First-principles data

rhombohedral CsGeBr3 (R3m); G₀W₀@r2SCAN; calculated minimum direct gap minus fundamental gap from G0W0, excluding exciton binding: 0.00 eV
ErNi2ScO5 (P-1); HSE06 (remark: 4f levels left out); calculated direct band gap: 4.81 eV